Simulation summary

* TaBiSn2O6 (R-3), lattice fixed to that of Pb2BiTaO6: r2SCAN harmonic average of the effective mass of holes over crystal directions 0.579 m0
* zinc-blende SnC (F-43m): PET-OMAD-S (machine-learned potential) (remark: without LO-TO splitting) ω_max(Γ) 553 cm^-1